Simulation summary

Task: estimate the DFT-PBEsol result for hexagonal LaIrGe (P6̄m2, #187).
Answer: lowest q = 0 optical phonon frequency ν_opt (minus sign if imaginary) 80.81 cm⁻¹

Task: estimate the DFT-HSE06 result for trigonal SnTi₃CGe₃ (P3m1, #156).
Answer: lowest q = 0 optical phonon frequency ν_opt (minus sign if imaginary) -94.01 cm⁻¹

Q: What does DFT-PBEsol give for tetragonal VWCo₂Sb₂ (P4̄m2, #115)?
A: The lowest q = 0 optical phonon frequency ν_opt (minus sign if imaginary) is 95.46 cm⁻¹.

Q: What does DFT-HSE06 give for Mo₂GaC MAX phase (P6₃/mmc, #194) ([11̄00] axis strained uniaxially by -2%)?
A: The lowest q = 0 optical phonon frequency ν_opt (minus sign if imaginary) is 79.83 cm⁻¹.

Task: estimate the DFT-r2SCAN result for tetragonal KHg₂GaTe₄ (I4̄2m, #121).
Answer: lowest q = 0 optical phonon frequency ν_opt (minus sign if imaginary) -30.46 cm⁻¹

Q: What does CHGNet 0.3.0 (machine-learned potential) give for tetragonal ScMnAsO (P4/nmm, #129)?
A: The lowest q = 0 optical phonon frequency ν_opt (minus sign if imaginary) is -41.55 cm⁻¹.

Q: What does HSE06+D3 give for trigonal Bi₄P₂S₃ (P3̄m1, #164) (constrained to the Bi₄As₂S₃ lattice)?
A: The lowest q = 0 optical phonon frequency ν_opt (minus sign if imaginary) is -44.30 cm⁻¹.

Task: estimate the DFT-PBEsol result for MgC2 (P42/mnm) (+1.6% biaxial strain in the (110) plane, other dimensions held).
Answer: lowest q = 0 optical phonon frequency ν_opt (minus sign if imaginary) -119.1 cm⁻¹, one-third of the trace of the high-frequency dielectric tensor 4.232 and long-wavelength index of refraction (isotropic average) 2.057

Task: estimate the DFT-HSE06 result for cubic W₆PtGa (Pm3̄, #200).
Answer: lowest q = 0 optical phonon frequency ν_opt (minus sign if imaginary) 106.1 cm⁻¹

Q: What does PET-MAD-S 1.6 (machine-learned potential) give for tetragonal La₂Sc₂Sn₂N (I4/mmm, #139)?
A: The lowest q = 0 optical phonon frequency ν_opt (minus sign if imaginary) is 68.28 cm⁻¹.

Q: What does DFT-HSE06 give for rhombohedral V₃Mo₂ (R3̄m, #166) (uniaxially strained by -2.25% along [0001], zero transverse strain)?
A: The lowest q = 0 optical phonon frequency ν_opt (minus sign if imaginary) is 215.0 cm⁻¹.

Q: What does rVV10 give for CsPN2 (Fd-3m)?
A: The lowest q = 0 optical phonon frequency ν_opt (minus sign if imaginary) is 146.1 cm⁻¹.

Q: What does DFT-r2SCAN give for monoclinic Ag₂HgCl₂Br₂ (C2, #5) (+1.12% shear deformation between [001] and [010])?
A: The lowest q = 0 optical phonon frequency ν_opt (minus sign if imaginary) is 14.75 cm⁻¹, the one-third of the trace of the high-frequency dielectric tensor is 3.891 and the long-wavelength index of refraction (isotropic average) is 1.972.

Task: estimate the MACE-MPA-0 (machine-learned potential) result for Sc3Se2S2 (C2/m) (+3% biaxial strain in the (001) plane, other dimensions held).
Answer: lowest q = 0 optical phonon frequency ν_opt (minus sign if imaginary) 80.36 cm⁻¹

Task: estimate the DFT-PBEsol result for rhombohedral Cd₄HgSSe₄ (R3m, #160) ((0001) in-plane biaxial strain of +0.8%).
Answer: lowest q = 0 optical phonon frequency ν_opt (minus sign if imaginary) 20.44 cm⁻¹

Task: estimate the SevenNet-0 (machine-learned potential) result for Y5In (P4/mmm).
Answer: lowest q = 0 optical phonon frequency ν_opt (minus sign if imaginary) 29.98 cm⁻¹